Formula	Symmetry	System	Method	Remark	Electron affinity [eV]	lab value
boron nitride	#187	2D form, 4 layers	hybrid DFT (HSE06)	doubtful	0.98	BN (cubic, F-43m): electron affinity = -0.3 eV
Mo1 O4 W1	#8	2D form, 2 layers	PBEsol+U	-	5.62	-
Al2 As2 In1 P1	#44	(100) facet, 4.1 Å film	PBE+D3(BJ)	-	3.74	-
aluminum nitride	-	2D form	DFT (r2SCAN)	-	2.09	-
zinc sulfide	#160	(11-20) facet, 7.7 Å film	PBEsol+D3(BJ)	-	3.23	ZnS (zincblende, F-43m): electron affinity = 3.9 eV
Ge2 N4 Si1	#11	(010) facet, 7.6 Å film	DFT-PBE	-	4.97	-
orthorhombic lithium thiogallate	-	(010) facet, 3.9 Å film	DFT-PBEsol	-	3.46	-
Ge1 S2 Sn1	#26	2D form, 5 layers	HSE06@PBE	doubtful	3.01	-
SnPbGe2	P3m1	(11-20) surface, 4.5 Å film	DFT-PBE	-	4.22	-
GaAlP2	P3m1	(11-20) surface, 7.8 Å film	DFT-PBE	-	3.92	-
Cl3 Ga4 N3	#8	2D form, 1 layer	PBE+D3(BJ)	doubtful	4.58	-
Sn8TeS3Se4	-	sheet	DFT (LDA)	-	3.66	-
corundum-type indium oxide	#167	(0001) facet, 4.9 Å film	DFT-PBE	-	4.48	In2O3 (Ia-3): electron affinity = 4.5 eV
CuPt-ordered GaAlAs2	-	(11-20) facet, 6.0 Å film	revPBE+D3(BJ)	-	4.73	-
platinum disulfide	-	2D form	WC	-	4.65	-
Al1 In1 N2	#122	(110) facet, 5.0 Å film	PBE0@PBE	-	3.78	-